Simulation summary

Calculations on Ga substituting for Zn (site 1 of 3) in CdHg2Zn3S6 (P3m1) (1 in 12) with HSE06 hybrid DFT yield an energy of substitution of 1.2 eV.

Calculations on AgSrBaSb (F-43m, #216) with HSE06 hybrid DFT yield a calculated largest spacing between adjacent energy levels near the Fermi level of 0.543 eV and a calculated occupied-unoccupied gap of 0.543 eV.